Computed values

| formula | case | theory | remark | result |
|---|---|---|---|---|
| activated complex for hydrogen diffusion into the (111) face of NiSi terminated by nickel and silicon | axes b < a < c, the most weakly bound atom of an adsorbed layer of 10.4 H atoms/nm² (8 per cell), with the others left on the surface, between its most stable site up to 2.15 Å deep and that 2.15 to 4.3 Å deep | rev-vdW-DF2 | - | maximum host displacement Δr$_{max}$ due to all H atoms in the cell 0.50 angstrom; lattice distortion energy of the host per cell, induced by all H atoms together 1.11 eV |
| transition state of hydrogen in-diffusion at the (111) surface of copper | most weakly bound H adatom at a coverage of 15.8 atoms/nm² (8 per cell), the rest remaining adsorbed, between its most stable surface site and its most stable subsurface site within 2.15 Å of the surface | rev-vdW-DF2 | - | maximum host displacement Δr$_{max}$ due to all H atoms in the cell 0.19 angstrom; lattice distortion energy of the host per cell, induced by all H atoms together 0.37 eV |
| transition state of nitrogen in-diffusion at the (111) surface of iridium | the most weakly bound atom of an adsorbed layer of 10.3 N atoms/nm² (6 per cell), with the others left on the surface, between its most stable site up to 2.15 Å deep and that 2.15 to 4.3 Å deep | rev-vdW-DF2 | - | maximum host displacement Δr$_{max}$ due to all N atoms in the cell 1.08 angstrom; lattice distortion energy of the host per cell, induced by all N atoms together 5.52 eV |
| subsurface nitrogen occupying an interstitial position in Rh(111) | weakest-bound of 6 N_ads per cell (10.6 nm⁻²) taken to its lowest-energy site with depth between 2.15 and 4.3 Å, the rest remaining N_ads | rev-vdW-DF2 | - | maximum host displacement Δr$_{max}$ due to all N atoms in the cell 0.46 angstrom; lattice distortion energy of the host per cell, induced by all N atoms together 1.88 eV |
| atomic B on the Si-terminated C54-TiSi2(111) surface | axes a < b < c, 1.5 B atoms/nm², most stable site | rev-vdW-DF2 | the clean surface is partly reconstructed | greatest distance moved by a host atom 1.08 angstrom; lattice distortion energy of the host 1.08 eV |
| atomic Si on the Ru(0001) surface | 1.7 Si atoms/nm², most stable site | rev-vdW-DF2 | - | greatest distance moved by a host atom 0.09 angstrom; lattice distortion energy of the host 0.15 eV |